DFT results

Measurements on unstrained BP (zincblende, F-43m) find an electron mass of 0.67 m_e (300 K). Calculations on zinc-blende BP (space group F-43m) (+1.2% biaxial strain in the (001) plane) with WC yield an electron effective mass m* of 0.30 m0.
With WC, we obtain for zinc-blende SiGe (space group F-43m) an electron effective mass m* of 0.26 m0.